| Formula | Space group | System | Functional | Result | lab value |
|---|---|---|---|---|---|
| Nb3TiO6 | R-3 | temperature: 300, carriers: holes, doping: 19 | r2SCAN | longitudinal modulus M passed to AMSET 270 GPa | - |
| YPd2B2C (yttrium palladium borocarbide) | I4/mmm | (110) surface | r2SCAN | work function 3.9 eV | - |
| Te2O5 (ditellurium pentoxide) | P2_1 | - | Boltzmann equation in r2SCAN | r2SCAN BTE coherent share of κ_lat at room temperature 3.22 %; κL,max/κL,min at room temperature (r2SCAN, BTE) 3.08; lattice thermal conductivity along the least conductive direction at room temperature (BTE, r2SCAN) 2.94 W/(m K); average phonon linewidth-to-frequency ratio at room temperature from the Boltzmann transport equation with r2SCAN 1.55 %; lattice thermal conductivity (κxx + κyy + κzz)/3 at room temperature in r2SCAN 6.3 W/(m K) | - |
| NdSb2 | Cmce | - | Meep, on r2SCAN+rVV10 | image contrast of the mask's dense lines 92.6 %; best focus (BF) difference between two pitches on the photomask 12.2 nm | - |
| perovskite calcium zirconium sulfide | Pnma | - | TASK | excess of the minimum direct energy gap over Eg (DFT, TASK functional) 0.00 eV | - |
| MgAg2GeTe4 | I-4 | temperature: 300 | Boltzmann equation in r2SCAN | lattice thermal conductivity (κxx + κyy + κzz)/3 at room temperature in r2SCAN 1 W/(m K); lattice thermal conductivity along the least conductive direction at room temperature (BTE, r2SCAN) 1.03 W/(m K); κL,max/κL,min at room temperature (r2SCAN, BTE) 1.05; average phonon linewidth-to-frequency ratio at room temperature from the Boltzmann transport equation with r2SCAN 4.04 %; r2SCAN BTE coherent share of κ_lat at room temperature 7.54 % | - |
| Be2Si2Sb3P | C2 | temperature: 300, mass of: P, mass: 121.8 | Boltzmann equation in r2SCAN, with P's mass set to 121.8 | wave-like tunneling fraction of the lattice thermal conductivity at room temperature from the Boltzmann transport equation in r2SCAN with the mass of one element altered 0.04 %; Γ_4ph/Γ_total of heat-carrying phonons at room temperature (r2SCAN, BTE, mass of one element changed) 16.7 %; mean free path above which phonons carry half of the heat at room temperature (Boltzmann transport equation, r²SCAN, altered mass for one element) 240.7 nm; a-axis lattice thermal conductivity κ_lat at room temperature with mass substitution on one element (r2SCAN, phonon BTE) 71.32 W/(m K); b-axis lattice thermal conductivity at room temperature (BTE, r2SCAN) with the atomic mass of one element changed 70.37 W/(m K); r²SCAN Boltzmann transport lattice thermal conductivity κ_lat along c at room temperature with an artificial mass for one element 74.44 W/(m K) | - |
| CdCu2GeTeSe3 | Cm | - | r2SCAN+rVV10 | average volume per atom 24 A^3/atom | - |
| ScTe5 | Cmcm | (010) surface | r2SCAN+D4 | work function 5.2 eV | - |
| Zr2CrO6 | P-1 | - | r2SCAN+U | theoretical density 5.65 g/cm3; formation energy ΔEcp relative to the most competing phases 140 meV per atom | - |
| Ag2GaAlS4 | I-4 | temperature: 300, mass of: Al, mass: 69.7 | Boltzmann equation in r2SCAN, with Al's mass set to 69.7 | average lattice thermal conductivity at room temperature (BTE, r2SCAN) with the atomic mass of one element changed 1.01 W/(m K); maximum directional κL at room temperature from the r2SCAN phonon Boltzmann transport equation with one element's mass modified 1.06 W/(m K); lattice thermal conductivity along the least conductive direction at room temperature (BTE, r2SCAN, one element's atomic mass modified) 0.93 W/(m K); r2SCAN-BTE phonon thermal conductivity anisotropy factor (highest/lowest direction) at room temperature after changing the atomic mass of one element 1.13; r2SCAN BTE isotope-pure κph at room temperature, averaged over directions, with one element assigned a different mass 1.02 W/(m K); mean fractional linewidth ⟨Γ/ω⟩ at room temperature from the phonon BTE (r2SCAN, one element assigned a different mass) 3.66 % | - |
| V6O13 (hexavanadium tridecaoxide) | C2/m | - | r2SCAN | median-to-maximum ratio of the plasma frequencies along the three principal axes 0.35; planar-surface αs 72 %; visible light transmission (VLT) at 10 nm film thickness 75 %; plasmonic figure of merit −ε′/ε″ at 633 nm 0.00; optical reflectivity at a wavelength of 633 nm 23 %; reflectance difference between polarizations at 633 nm 9 points | - |
| cubic diamond (carbon) | - | - | r2SCAN+rVV10 | calculated min. direct gap 5.90 eV | smallest direct gap = 7.12 eV (diamond, onset of direct absorption, natural diamond, optical absorption) |
| CsCl-type RuZr | - | spin-orbit: if heavy | r2SCAN | ρ(300 K) for 8 nm × 8 nm wire (r2SCAN, SOC-corrected where applicable) 30.5 μΩ·cm | - |
| V3Nb2Si4 | P2_1/c | - | r2SCAN | compression modulus 199 GPa | - |
| ZnMn2O4 (zinc manganite) | I4_1/amd | - | r2SCAN, Reuss's bound at 300 K | r2SCAN Reuss-averaged bulk modulus at room temperature 145.1 GPa | bulk modulus = 197 GPa |